dissociative electron ionisation of an isolated HfCl$_{3}$(O$_{2}$CH) molecule into HfCl$_{3}$⁺, neutral O$_{2}$CH and 2 outgoing electrons was studied in r2SCAN-D4//ωB97X-D3(BJ) (remark: not checked against measurements), where its thermodynamic energy threshold E$_{thr}$ at 0 K equals 13.10 eV. the product-side complex on the gas-phase ligand-exchange pathway from BBr$_{3}$ + AlH(CH$_{3}$)$_{2}$ to BHBr$_{2}$ + Al(CH$_{3}$)$_{2}$Br (S = 0) was studied in ωB97X-D3(BJ), where its length of the B–Br bond that is cleaved in the reaction equals 2.10 Å, its B-Br MBO (bond broken on reaction) equals 0.83, its length of the Al–H bond that is cleaved in the reaction equals 3.48 Å, its Al-H MBO (bond broken on reaction) equals 0.00, its r(B–H) for the bond made in the reaction equals 1.19 Å and its MBO of the B–H bond that forms in the reaction equals 1.00. The etch step (*N)2(*NH)SiF + H2S(g) → (*N)2SiF(SH)···*NH2 (H2S adding across the Si-N back bond (to *NH)) on β-Si$_{3}$N$_{4}$(0001) slab capped with 6.0 NH$_{2}$/nm² and 6.0 NH/nm² (periodic slab with a lateral area of 1.50 nm²) was studied in r2SCAN+rVV10 (remark: this method missed its lab check on barriers), where its E(TS) − E(adsorbed reactants) equals 1.34 eV, its E$_{TS}$ (relative to separated reactants) equals 1.03 eV, its activation barrier in the backward direction from an intermediate equals 0.70 eV and its overall activation energy (maximum energy increase from any state to any subsequent state) equals 1.34 eV. Within HSE06 on r2SCAN geometries, an O atom (bonded to 2 In and 1 Ga; 2.49 Å from the defect) at interstitial H (charge -1; as H on metal; nearest metals Ga at 1.6 Å, In at 2.1 Å, In at 2.7 Å, Zn at 3.3 Å and In at 3.4 Å) in amorphous InGaZnO$_{4}$ (remark: such values missed their lab check; a learned potential made the glass; usually not the lowest form at this charge) is found to have a ¹⁷O quadrupolar coupling constant C_Q of 5.05 MHz. Within transition-state theory on ωB97M-V//r2SCAN+rVV10, the reaction C6H5S* + H2O → PhSH + OH* at a full inhibitor layer of benzenethiol (bound by PhSH + OH* → C6H5S* + H2O; 4.2 per nm²) on amorphous HfO2 with 6.7 OH per nm² (1.19 nm² cell, gas at 10 Pa) (remark: r2SCAN+rVV10 missed its lab check on layers' densities and losses; a higher saddle may lie on the way; an unconfirmed saddle; one patch of a glass that a learned potential made; the loss may only thin the layer; the top comes before the co-reactant splits; with estimated vibrations) is found to have a log10(net TOF / s⁻¹) at 150 °C, without competing reactions of -2.0, a log10(net TOF / s⁻¹) at 250 °C, without competing reactions of -0.4, a log10(net TOF / s⁻¹) at 350 °C, without competing reactions of 0.2 and a log10(net TOF / s⁻¹) at 450 °C, without competing reactions of 0.7. an isolated neutral He–Sn atom pair (lowest electronic state found, relative to the separated-atom limit) was studied in scalar-relativistic LDA (remark: not checked against measurements), where its interaction energy at a separation of 0.1 Å equals 6727.8 eV, its interaction energy at a separation of 0.125 Å equals 4643.9 eV, its interaction energy at a separation of 0.15 Å equals 3382.0 eV, its interaction energy at a separation of 0.2 Å equals 2011.8 eV, its interaction energy at a separation of 0.25 Å equals 1303.6 eV and its interaction energy at a separation of 0.3 Å equals 875.4 eV. Within RPBE + Boltzmann transport with electron-phonon scattering, bcc sodium (remark: the same calculation in r2SCAN missed its lab check on Hall coefficients for a constant mean free path) is found to have an ordinary low-field Hall coefficient R$_{H}$ at 295 K (negative for electrons) of -2.47 ×10⁻¹⁰ m³/C and a lattice-scattering-limited Hall mobility at 295 K of 56 cm²/(V s). C on S's site in free-standing monolayer GaS was studied in HSE06 (remark: such sites, shapes and spins missed their lab check), where its total spin magnetization for charge state +2 equals 0.0 Bohr magnetons, its d$_{min}$(C–Ga) in charge state +2 equals 1.94 Å, its Bader charge of the C atom in charge state +2 equals -1.51 e, its total spin magnetization for charge state +1 equals 1 Bohr magnetons, its d$_{min}$(C–Ga) in charge state +1 equals 1.92 Å and its Bader charge of the C atom in charge state +1 equals -1.50 e. (La, Li) co-doped SrTiO$_{3}$ perovskite (1 La and 1 Li on Sr sites per 8 f.u.) (lowest arrangement found, stress-free, space group Amm2, pseudocubic axes a ≤ b ≤ c, single domain at 0 K and fixed strain) was studied in r2SCAN+rVV10 with PBEsol's Born charges and ε∞ (remark: this method missed its lab check; the cell is polar, so this may be a frozen ferroelectric's response; omits the quantum motion that keeps real SrTiO3 non-polar), where its differential permittivity along a averaged over fields from −1 to +1 MV/cm equals 124, its field-induced polarization along a at 1 MV/cm equals 10.93 μC/cm2 and its ESD at 1 MV/cm along a equals 5.04 J/cm³. HBr-mediated Ga–Sb bond scission in the GaSb model cluster Ga(OH)$_{2}$(H$_{2}$O)-SbH$_{2}$ in water (direct reaction with 1 M pre-associated etchant without forming an adduct, 3 extra explicit solvent waters) was studied in PBE0-D3(BJ)/SMD//B3LYP-D4 (remark: this method missed its lab check; the change with temperature is unreliable; a lower path may exist; the metal has fewer neighbors than in many solids, so may react far more easily than its film; the metal may hold too few waters; ωB97M-V's barriers on metals are below measured ones), where its per-bond log10 TST rate (rate in s⁻¹) for 1 M preassociated etchant at T = 80 °C equals 1.3. the SiH$_{3}$–OSiH$_{3}$ + F⁻ reaction in water (Si–O cleavage, cluster model of HSQ) (3 additional explicit water molecules, 1 M etchant, associative mechanism) was studied in ωB97M-V/SMD//B3LYP-D4 (remark: this method missed its lab check; no saddle was found, so a constrained structure stands in for it), where its ΔG of TS1 for Si-F bond formation at 25 °C with respect to the separate reactants equals 55.7 kJ/mol and its ΔG(isolated reactants → transition state 2) for cleavage of the Si–O bond at 25 °C equals 68.2 kJ/mol. an extra Ga atom in borosilicate glass with four B to 15 Si (charge state +2, ground-state site in each structural model, averaged over models) was studied in r2SCAN (remark: the glass is a bond-switching model), where its atoms-in-molecules (AIM) charge on Ga equals 1.45 e and its total spin moment of the cell equals 1 Bohr magnetons. the gas-phase reaction Si(CH3)3(OCH(CH2N(CH3)2)(CH3)) → Si(CH3)3(OCHCH3) + CH3N(CH2)CH3 was studied in a collision-limit estimate on ωB97M-V//PBE0-D3(BJ) with Lindemann falloff (remark: not checked against measurements), where its log10 of the upper limit to the rate constant in s⁻¹ at 300 °C in 100 Pa of N$_{2}$ equals -7.6. Within r2SCAN+rVV10 with PBEsol's Born charges and ε∞, TiO$_{2}$:Y (rutile, 2 Y_Ti + 1 V_O in 8 f.u.) (single-domain (001) film held at +2% biaxial strain, 0 K, fixed cell, most favorable configuration found, Imm2 (No. 44), ideal rutile coordinate system with a ≤ b) (remark: this method missed its lab check; undoped rutile TiO2 comes out much too soft) is found to have a minimum eigenvalue of the total (electronic + ionic) dielectric tensor of 13.5, a middle eigenvalue of the static dielectric tensor of 39.3 and a largest principal static dielectric constant of 58.2. Within B2GP-PLYP-D3(BJ)//ωB97X-D3(BJ), gaseous S3 (name: trisulfur) (remark: spin-contaminated) is found to have a vertical IP of 9.93 eV. Within rev-vdW-DF2, an ordered monolayer of the phosphonic acid C18H39O3P (R-PO(OH)2 → RPO3H* + ½ H2, R = octadecyl) on adsorbate-free Ag(111) surface (coverage 4.63 molecules nm⁻², 1 per surface cell) (remark: this kind of calculation missed its lab check; such tilts were far too large) is found to have a tail-group tilt (from surface normal) of 38 degrees. Within LDA, tetragonal P42/nmc HfO$_{2}$ co-doped with La on 3.12% of cation sites and F on 1.56% of anion sites (zero pressure, one Hf$_{31}$LaO$_{63}$F SQS) (remark: the same calculation in r2SCAN+rVV10 missed its lab check; the tetragonal cell is distorted, and is tetragonal only on average) is found to have a tr(ε^S)/3 (static, relative) of 42.7, a smallest principal component of the clamped static dielectric tensor of 20.0, an ε$_{2}$^S (static, ε$_{1}$^S ≤ ε$_{2}$^S ≤ ε$_{3}$^S, principal values) of 48.7 and a maximum principal value of the clamped static dielectric tensor (constant strain) of 59.5. Within r2SCAN+rVV10 on rescaled rev-vdW-DF2 geometries, interstitial C in the subsurface of Si-terminated C54-TiSi$_{2}$(111) (axes a < b < c, 1.5 C atoms/nm², most stable site 2.15 to 4.3 Å deep) (remark: the same calculation in rev-vdW-DF2 missed its lab check on pure metals; the clean surface is partly reconstructed) is found to have a reaction energy for CH$_{4}$(g) → C(absorbed) + 2 H$_{2}$(g) (negative if exothermic) of 3.16 eV. The band of the bend of GeH bonded to three Ge (6 modes per cell) at the reacting site after the step Ge-H* + Hf(NMe2)4 → Ge-Hf(NMe2)3* + HNMe2 on H–Ge(100)(2×1) with one Ge–H bond per dimer atom (lateral cell size 1.3 nm²) was studied in rev-vdW-DF2 (remark: the product may have lower forms), where its intensity-weighted band center in the harmonic approximation equals 522 cm-1. Within RPBE on rescaled r2SCAN geometries, a substrate-free layer, 3 nm thick, parallel to the (010) plane of nickel monosilicide in Pnma (thickness of 18 atomic planes) is found to have a N(E$_{F}$) of 0.305 states/(eV atom). Within HSE06-D3(BJ)//r2SCAN+rVV10, the reaction SiH2Cl2(g) → SiH2Cl* + Cl* (dissociative adsorption) at the two atoms of one dimer (bare Si and bare Si) on otherwise Cl-covered Si(001)-2×1 (2.36 nm² cell) (remark: r2SCAN+rVV10 missed its lab check on barriers) is found to have a surface reaction barrier from the adsorbed reactant, E$_{act}$ of 0.14 eV, a TS energy vs. separated reactants of -0.69 eV, an activation energy of the reverse reaction of 1.76 eV and an overall activation energy, largest rise from any state to a later one of 0.14 eV. H in an interstitial position next to Si-site Sc in 4H-silicon carbide in P6$_{3}$mc (4H polytype, charge -2, Cs symmetry, local vibrational mode: the highest of 3, mainly a stretch of Sc-H) was studied in r2SCAN, where its harmonic wavenumber ν̃ equals 1692 cm-1, its harmonic mode frequency ω (96-site supercell, Brillouin zone sampled at one point) equals 1688 cm-1 and its harmonic frequency with the defect's H replaced by D equals 1213 cm-1. A Ru-on-Al antisite defect in ruthenium aluminide in Pm-3m was studied in RPBE + defect scattering theory (remark: not checked against measurements), where its specific residual resistivity (dilute limit) equals 6.23 μΩ cm per at.%. The reaction [C4H9N]H* + HfCl4 → [C4H9N]HfCl3* + HCl at a full inhibitor layer of butylamine (bound by BuNH2 → C4H10N* + ½ H2; 6.1 per nm²) on W(110) (clean surface) (lateral cell area: 1.48 nm²) was studied in optB88-vdW//r2SCAN+rVV10 (remark: not checked against measurements; from a constrained structure, not a true saddle), where its apparent activation energy relative to the separated reactants equals 4.37 eV and its E$_{TS}$ − E$_{IS}$, with the adsorbed state as initial state (IS) equals 4.83 eV. an isolated neutral Si–As atom pair (lowest electronic state found, relative to the separated-atom limit) was studied in scalar-relativistic MP2 (remark: not checked against measurements), where its interaction energy at a separation of 0.5 Å equals 929.1 eV, its interaction energy at a separation of 0.6 Å equals 530.8 eV, its interaction energy at a separation of 0.7 Å equals 302.9 eV, its interaction energy at a separation of 0.8 Å equals 181.1 eV, its interaction energy at a separation of 0.9 Å equals 113.9 eV and its interaction energy at a separation of 1 Å equals 74.31 eV. RhHg2 in P4/mmm (r2SCAN structure) was studied in LAK + Boltzmann transport with a constant mean free path (remark: the same calculation in r2SCAN missed its lab check; a component's sign depends on the scattering that is assumed), where its normal Hall coefficient at 295 K (low field along a, negative for n-type conduction) equals -2.73 ×10⁻¹⁰ m³/C, its ordinary part of the weak-field Hall coefficient at 295 K for H//c (R$_{H}$ < 0 if electron-like) equals 0.563 ×10⁻¹⁰ m³/C and its directionally averaged low-field Hall coefficient R$_{0}$ at T = 295 K equals -1.63 ×10⁻¹⁰ m³/C. alumina in R-3c (corundum phase, strained along the (11-20) normal, zero transverse strain) was studied in r2SCAN, where its P-wave modulus M at small strain equals 505 GPa. Within transition-state theory on r2SCAN on r2SCAN+rVV10 geometries, one NH3 molecule in a-SiO$_{2}$ (remark: not checked against measurements; a learned potential made the glass; may hold only below about 10^3 Pa; uncertain by an order of magnitude or more; a real film may be far more permeable; in some cells a lower path may be missing) is found to have a 5-cell median of log₁₀ permeability at 25 °C in the dilute limit, with permeability in mol·m/(m²·s·Pa) of -23.9. CuI adsorbed on Al-terminated θ-CuAl2(001) was studied in rev-vdW-DF2, where its minimum Cu-Cu bond length between adsorbate and surface equals 2.38 Å, its smallest bond length between Cu of the adsorbate and Al of the surface equals 2.47 Å, its smallest bond length between I of the adsorbate and Al of the surface equals 2.84 Å and its length of the Cu–I bond in the adsorbed state equals 2.55 Å. Within HSE06+rVV10 on r2SCAN+rVV10 geometries, one Sr atom on free-standing monolayer 1H-WS2 with one S vacancy in the upper face (remark: the same calculation in r2SCAN+rVV10 missed its lab check) is found to have an E$_{sheet}$ + E$_{free}$ atom − E$_{sheet}$+atom at the most stable site of 3.73 eV, a relative energy of the permeation transition state (reference: isolated atom) of 6.42 eV, an energy of the lowest-energy site referenced to the adatom on the pristine sheet of -2.69 eV and an energy relative to an adatom on the pristine sheet at the transition state for passing through of 7.47 eV. Ga-site Ni in alpha-gallium nitride (charge 0, spin 3/2, about C3v symmetry, nucleus: Ga with 4 N at 1.94 to 1.96 Å, 3.17 Å from the atom with the most spin, mean of 3 alike, the higher in isotropic coupling's size of 2 such) was studied in HSE06, where its ⁶⁹Ga quadrupolar coupling constant C$_{Q}$ equals 3.25 MHz, its quadrupolar asymmetry parameter η$_{Q}$ equals 0.26, its site spin magnetisation (Voronoi-cell integration) equals 0.005 electrons, its site-projected net spin of s character (PAW sphere) equals -0.001 electrons, its net p-electron spin within the atom's projector augmented-wave sphere equals 0.002 electrons and its d-orbital spin population in the atom's PAW sphere equals 0.003 electrons. Within HISS, oxygen interstitial close to the amorphous HfO$_{2}$/amorphous InGaZn$_{4}$O$_{7}$ interface (3.1 Å into the amorphous InGaZn4O7 from interface 1, bonded to 1 Ga + 1 In + 2 Zn at charge 0, bonded to 1 Ga + 1 In + 2 Zn at charge -2) (remark: one site in one model; a metastable level in HSE06; includes a wider rearrangement of the stack; the same calculation in HSE06 missed its lab check) is found to have a defect level (-1/-2) above E$_{V}$ of a-InGaZn$_{4}$O$_{7}$ of 2.11 eV.